| formula | symmetry | system | functional | remark | result | measured |
|---|---|---|---|---|---|---|
| (010)-oriented Hf5C4N surface | Immm | film 4.6 angstroms in thickness | r²SCAN | - | work function 2.72 eV | - |
| V3Cu | Pm-3n | neutral Cu monovacancy (v_Cu), 32-atom simulation cell | GGA-PBEsol | - | density of states within about 0.4 eV of the Fermi level 1.413 states/eV per atom; net spin moment of the cell 0.003 μB; largest spin moment on one atom 0.000 μB; spin polarisation near the Fermi level 0.09 % | - |
| Sb2Se2Te | R3m | Ni on the Sb site (Ni_Sb) (next to 3 Se and 3 Te), 1-in-14 replacement | DD-PBE0 | - | calculated widest gap near the Fermi level 0.332 eV; largest spin moment on one atom 1.120 μB | - |
| La2Pd2Au3 | C2/m | - | r²SCAN | - | shortest distance between two atoms 2.800 Å | - |
| InAl3As2Sb2 | R3m | neutral Sb on the Al site (Sb_Al) (next to 1 As and 3 Sb), 32-atom simulation cell | HSE | - | calculated gap between filled and empty levels 0.000 eV | - |
| InGaAl4As6 | P3m1 | - | HSEsol | - | calculated widest gap near the Fermi level 1.298 eV; calculated gap between filled and empty levels 1.298 eV | - |
| PbVAsO6 | P312 | neutral interstitial vanadium, 27-atom simulation cell | r2SCANh | doubtful: the run may have ended in a false, metastable or unconverged electronic or spin state | calculated widest gap near the Fermi level 0.945 eV; calculated gap between filled and empty levels 0.000 eV | - |
| Ir2RhGa4 | I4/mmm | neutral Ga-on-Rh antisite, 28-atom cell, from the pure elements | HSE | doubtful: it includes the strain energy of another functional's geometry | formation energy 2.93 eV | - |
| Pd2AgSn | P4/mmm | Au on the Pd site (Au_Pd), 1-in-16 replacement | LDA | doubtful: it includes the strain energy of another functional's geometry | substitution energy 0.70 eV | - |
| (100)-oriented MgYAl4 surface | Immm | film 6.7 angstroms in thickness | HSE | doubtful | density of states within about 0.2 eV of the Fermi level 0.356 states/eV per atom | - |
| EuHBr | P4/nmm | (100) surface, 10.1 Å film | HSE | - | net magnetic moment 2.33 μB/atom | - |
| Sc4H11F | Cm | neutral H monovacancy (V_H) (site 7 of 11), supercell size: 32 atoms, reference: pure elements | MACE-MPA-0 (machine-learned potential) | doubtful: a label or description may not fit the structure that was computed | formation energy 0.10 eV | - |
| SrGa2O4 | Fd-3m | - | r2SCANh | - | calculated band gap 3.62 eV | SrGa2O4 (phase not stated): optical gap = 4.7 eV (optical absorption) |
| YInAl4N6 | Cm | Ge on the Al site (Ge_Al) (site 1 of 2), 1-in-12 replacement | HSE | - | calculated widest gap near the Fermi level 3.382 eV; calculated gap between filled and empty levels 0.000 eV | - |
| Hg3Se2Te | Cc | Cl on the Te site (Cl_Te), 1-in-6 replacement | PET-MAD-S 1.6 (machine-learned potential) | - | substitution energy -0.84 eV | - |
| In6P4AsSb | P3m1 | - | r²SCAN | - | lattice constant a 4.264 Å; lattice constant c 21.12 Å | - |